[GGA-PBEsol] +0.5%-strained GaN with one Zn atom knocked off its site: formation energy of the Frenkel defect = 7.90 eV, relaxation volume of the defect pair = 12.8 Å3